We ran r2SCAN+rVV10 on I41/amd Sn(101) on Fm-3m Rb2Te(111) (remark: this method failed a lab check: work of separation) and found that its work of separation is 0.348 J/m2.
We ran r2SCAN+rVV10 with HSE06 band edges on MoSTe on Mo0.75W0.25Se2 (remark: this method failed a lab check: barrier for holes) and found that its valence band lineup (Mo₀.₇₅W₀.₂₅Se₂ measured from MoSTe) is -0.689 eV.